Formula & Functional & Remark & Result \\
\hline
amorphous Si72K28 oxide & r2SCAN+rVV10 & a learned potential made the glass & gravimetric density 2.293 g cm⁻³; E 44.1 GPa; mean cation coordination number 4.83; average nearest-neighbor bond length 2.146 Å; formation energy -2.85 eV atom⁻¹ \\
a-Al₀.₈Li₀.₂O₁.₃ & r2SCAN+rVV10 & a learned potential made the glass & gravimetric density 2.904 g cm⁻³; E 142 GPa; mean cation coordination number 4.35; average nearest-neighbor bond length 1.834 Å; formation energy -3.10 eV atom⁻¹ \\
a-Zr₀.₇₂Ta₀.₂₁Lu₀.₀₇O₂.₀₇ & r2SCAN+rVV10 & a learned potential made the glass & gravimetric density 6.330 g cm⁻³; E 126 GPa; mean cation coordination number 6.37; average nearest-neighbor bond length 2.114 Å; formation energy -3.52 eV atom⁻¹ \\
amorphous Zn52Ga48 oxide & r2SCAN+rVV10 & a learned potential made the glass & gravimetric density 5.257 g cm⁻³; E 92.8 GPa; mean cation coordination number 4.28; average nearest-neighbor bond length 1.928 Å; formation energy -1.79 eV atom⁻¹ \\
amorphous Zr35La24Y21Hf20 oxide & r2SCAN+rVV10 & a learned potential made the glass & gravimetric density 6.426 g cm⁻³; E 122 GPa; mean cation coordination number 6.60; average nearest-neighbor bond length 2.262 Å; formation energy -3.76 eV atom⁻¹ \\
amorphous Si49Ge14Te37 & r2SCAN+rVV10 & a learned potential made the glass & gravimetric density 4.206 g cm⁻³; E 44.3 GPa; mean coordination number 3.28; average nearest-neighbor bond length 2.479 Å; formation energy 0.0986 eV atom⁻¹ \\
a-In₀.₇Ga₀.₁₇Sn₀.₁₃Ox & r2SCAN+rVV10 & a learned potential made the glass & gravimetric density 6.622 g cm⁻³; E 118 GPa; mean cation coordination number 5.55; average nearest-neighbor bond length 2.112 Å; formation energy -1.83 eV atom⁻¹ \\
a-Si₀.₆₄B₀.₁₈Al₀.₁₃La₀.₀₅O₁.₈₂ & r2SCAN+rVV10 & a learned potential made the glass & gravimetric density 2.403 g cm⁻³; E 52.5 GPa; mean cation coordination number 3.97; average nearest-neighbor bond length 1.694 Å; formation energy -2.95 eV atom⁻¹ \\
amorphous Zn59Al23Zr18 oxide & r2SCAN+rVV10 & a learned potential made the glass & gravimetric density 4.896 g cm⁻³; E 105 GPa; mean cation coordination number 4.62; average nearest-neighbor bond length 1.978 Å; formation energy -2.44 eV atom⁻¹ \\
a-Al₀.₈₄Hf₀.₁Ba₀.₀₆O₁.₅₂ & r2SCAN+rVV10 & a learned potential made the glass & gravimetric density 4.126 g cm⁻³; E 141 GPa; mean cation coordination number 4.99; average nearest-neighbor bond length 1.960 Å; formation energy -3.28 eV atom⁻¹ \\
Zr₀.₅₄Ni₀.₂₅Ti₀.₂₁ amorphous alloy & r2SCAN & a learned potential made the glass & gravimetric density 6.594 g cm⁻³; mean coordination number 12.3; average nearest-neighbor bond length 2.980 Å; formation energy -0.103 eV atom⁻¹ \\
amorphous Hf54Zr32Si14 oxide & r2SCAN+rVV10 & a learned potential made the glass & gravimetric density 7.212 g cm⁻³; E 132 GPa; mean cation coordination number 6.08; average nearest-neighbor bond length 2.068 Å; formation energy -3.58 eV atom⁻¹ \\
amorphous silicon strontium tantalum oxynitride (Sr/(Si+Sr+Ta) = 0.39, Ta/(Si+Sr+Ta) = 0.22, N/(N+O) = 0.37) & a learned potential & - & specific mass 4.791 g cm⁻³; number density 66.07 atoms/nm³; mean cation coordination number 5.357 \\
amorphous aluminum yttrium oxynitride (Y/(Al+Y) = 0.46, N/(N+O) = 0.12) & r2SCAN+rVV10 & a learned potential made the glass & gravimetric density 4.179 g cm⁻³; E 122 GPa; mean cation coordination number 5.17; average nearest-neighbor bond length 2.095 Å; formation energy -3.26 eV atom⁻¹ \\
a-Hf₀.₁₅Ti₀.₀₉Te₀.₇₆Ox & r2SCAN+rVV10 & a learned potential made the glass & gravimetric density 5.902 g cm⁻³; E 57.8 GPa; mean cation coordination number 4.55; average nearest-neighbor bond length 1.990 Å; formation energy -1.69 eV atom⁻¹ \\
a-Ni₀.₆B₀.₁₅P₀.₂₅ & r2SCAN & a learned potential made the glass & gravimetric density 6.886 g cm⁻³; mean coordination number 10.1; average nearest-neighbor bond length 2.356 Å; formation energy -0.298 eV atom⁻¹ \\
a-Si₀.₅₄B₀.₃₅Al₀.₁₁O₁.₇₇ & r2SCAN+rVV10 & a learned potential made the glass & gravimetric density 2.103 g cm⁻³; E 47.0 GPa; mean cation coordination number 3.66; average nearest-neighbor bond length 1.562 Å; formation energy -2.83 eV atom⁻¹ \\
amorphous Ni36Ir28Al20P16 & r2SCAN & a learned potential made the glass & gravimetric density 10.94 g cm⁻³; mean coordination number 11.4; average nearest-neighbor bond length 2.589 Å; formation energy -0.431 eV atom⁻¹ \\
a-Ge₀.₁₆Te₀.₄₂Se₀.₂₉S₀.₁₃ & r2SCAN+rVV10 & a learned potential made the glass & gravimetric density 4.699 g cm⁻³; E 18.0 GPa; mean coordination number 2.38; average nearest-neighbor bond length 2.510 Å; formation energy -0.0532 eV atom⁻¹ \\
a-Ge₀.₁₅Te₀.₄₂Se₀.₄₃ & r2SCAN+rVV10 & a learned potential made the glass & gravimetric density 4.940 g cm⁻³; E 17.3 GPa; mean coordination number 2.38; average nearest-neighbor bond length 2.546 Å; formation energy -0.0269 eV atom⁻¹ \\
a-Nb₀.₄₃Zr₀.₄₁Al₀.₀₉Ta₀.₀₇O₂.₂₁ & r2SCAN+rVV10 & a learned potential made the glass & gravimetric density 5.151 g cm⁻³; E 110 GPa; mean cation coordination number 5.97; average nearest-neighbor bond length 2.034 Å; formation energy -3.20 eV atom⁻¹ \\
a-Nb₀.₄₄Ti₀.₃₈W₀.₁₁Si₀.₀₇O₂.₃₃ & r2SCAN+rVV10 & a learned potential made the glass & gravimetric density 4.292 g cm⁻³; E 71.8 GPa; mean cation coordination number 5.39; average nearest-neighbor bond length 1.915 Å; formation energy -2.90 eV atom⁻¹ \\
amorphous hafnium silicon aluminum oxynitride (Si/(Hf+Si+Al) = 0.08, Al/(Hf+Si+Al) = 0.06, N/(N+O) = 0.22) & r2SCAN+rVV10 & a learned potential made the glass & gravimetric density 9.031 g cm⁻³; E 159 GPa; mean cation coordination number 5.94; average nearest-neighbor bond length 2.086 Å; formation energy -3.17 eV atom⁻¹ \\
amorphous Ta52Zr48 oxide & r2SCAN+rVV10 & a learned potential made the glass & gravimetric density 6.840 g cm⁻³; E 111 GPa; mean cation coordination number 6.14; average nearest-neighbor bond length 2.051 Å; formation energy -3.31 eV atom⁻¹ \\
Fe₀.₇₅W₀.₀₅B₀.₂ amorphous alloy & r2SCAN & a learned potential made the glass & gravimetric density 8.200 g cm⁻³; mean coordination number 12.2; average nearest-neighbor bond length 2.486 Å; formation energy 0.0589 eV atom⁻¹ \\
a-Hf₀.₃₈Al₀.₂₉Lu₀.₁₉Si₀.₁₄O₁.₇₆ & r2SCAN+rVV10 & a learned potential made the glass & gravimetric density 6.855 g cm⁻³; E 131 GPa; mean cation coordination number 5.46; average nearest-neighbor bond length 2.013 Å; formation energy -3.49 eV atom⁻¹ \\
amorphous Al92Si8 oxide & r2SCAN+rVV10 & a learned potential made the glass & gravimetric density 3.189 g cm⁻³; E 164 GPa; mean cation coordination number 4.62; average nearest-neighbor bond length 1.805 Å; formation energy -3.20 eV atom⁻¹ \\
a-Zn₀.₅₁Si₀.₂₇Sn₀.₁₃In₀.₀₉O₁.₄₅ & r2SCAN+rVV10 & a learned potential made the glass & gravimetric density 4.853 g cm⁻³; E 90.2 GPa; mean cation coordination number 4.53; average nearest-neighbor bond length 1.932 Å; formation energy -2.07 eV atom⁻¹ \\
a-Zn₀.₆Sn₀.₄Ox & r2SCAN+rVV10 & a learned potential made the glass & gravimetric density 6.182 g cm⁻³; E 112 GPa; mean cation coordination number 5.00; average nearest-neighbor bond length 2.032 Å; formation energy -1.67 eV atom⁻¹ \\
a-Hf₀.₆₇Nb₀.₃₃O₂.₁₇ & r2SCAN+rVV10 & a learned potential made the glass & gravimetric density 7.605 g cm⁻³; E 121 GPa; mean cation coordination number 6.20; average nearest-neighbor bond length 2.067 Å; formation energy -3.40 eV atom⁻¹ \\
Co₀.₅₈Nb₀.₁₅B₀.₂₇ amorphous alloy & r2SCAN & a learned potential made the glass & gravimetric density 8.229 g cm⁻³; mean coordination number 11.9; average nearest-neighbor bond length 2.442 Å; formation energy -0.0853 eV atom⁻¹ \\
amorphous Sn61Zn25Ge14 oxide & r2SCAN+rVV10 & a learned potential made the glass & gravimetric density 6.119 g cm⁻³; E 113 GPa; mean cation coordination number 5.33; average nearest-neighbor bond length 2.020 Å; formation energy -1.70 eV atom⁻¹ \\